4H-silicon carbide, substitutional vanadium impurity at the Si site next to a substitutional Cl impurity at the C site, 4H polytype, charge +3, spin 1/2, on the quasi-cubic site of C and the quasi-cubic site of Si, about Cs symmetry | HSE | net spin on all the C atoms -0.01 electrons | net spin on all the Cl atoms 0.00 electrons | net spin on all the Si atoms 0.03 electrons | net spin on all the V atoms 0.97 electrons